Formula; System; Functional; Remark; log10 θeq of the intact molecule at 250 °C, neglecting reactions
bare W(110); "tetrakis(dimethylamido)hafnium adsorbed on a full inhibitor layer of hexanethiol (bound by HexSH → C6H13S* + ½ H2; 6.1 per nm²), 1.48 nm² cell, gas at 10 Pa"; transition-state theory on rev-vdW-DF2//r²SCAN+rVV10; "not checked against measurements; with estimated vibrations"; -12.9
methylated a-SiO2 representing SiOCH, with surface densities of 2.8 nm⁻² for Si-CH3 and 1.4 nm⁻² for OH; methanethiol adsorbed, 1.45 nm² surface unit cell, gas-phase pressure of 10 Pa; transition-state theory on rev-vdW-DF2//r²SCAN+rVV10; "not checked against measurements; one patch of a glass that a learned potential made; the slab may have a lower form"; -6.9